Computed values

hybrid DFT (HSE06) gives SnSrCu₂Se₄ (I-42m, tetragonal) (P = 2 GPa) a theoretical minimum direct energy gap of 1.271 eV.

DFT (PBEsol) predicts that PbSrO₃ (I4/mcm, tetragonal) (remark: without LO-TO splitting) has a maximum zone-center phonon frequency (no LO-TO splitting) of 601 cm^-1.

SevenNet-l3i5 (machine-learned potential) gives ordered BaSi₀.₅Ge₀.₅Te₃ (P1, triclinic) a V/N of 39 Å³ per atom.

DFT (PBEsol) predicts that AuYO₂ (P6₃/mmc, hexagonal) (+1% biaxial strain in (0001), no Poisson relaxation) has a total (electronic + ionic) dielectric constant of 12.